Simulation summary

Mo5IrAl2 (P-4m2)
functional: HISS
density of states within about 0.2 eV of the Fermi level: 0.472 states/eV per atom

LaSi3Ti (P63/mmc)
functional: DFT-LDA
remark: doubtful
density of states within about 0.2 eV of the Fermi level: 0.261 states/eV per atom

orthorhombic PdSi, -1.2% (100) biaxial strain
functional: r2SCAN-L
density of states within about 0.2 eV of the Fermi level: 0.288 states/eV per atom
mean in-plane stress, positive in tension: -2.684 GPa

Co2Ta3W (Fmm2)
functional: LDA (VWN)
density of states within about 0.2 eV of the Fermi level: 0.884 states/eV per atom

SiTiW (P4/nmm), in the unit cell of TiVSi
functional: MVS
density of states within about 0.2 eV of the Fermi level: 0.518 states/eV per atom

ordered LaTa0.5Nb1.5Rh2 (C222)
functional: optB86b-vdW
density of states within about 0.2 eV of the Fermi level: 0.646 states/eV per atom

Ru3Sc2Sn (P-3m1)
functional: HSE06 hybrid DFT
density of states within about 0.2 eV of the Fermi level: 0.432 states/eV per atom

MoNiSi3Zr (Amm2), in the unit cell of ZrHfNiSi3
functional: DFT (PBEsol)
density of states within about 0.2 eV of the Fermi level: 0.521 states/eV per atom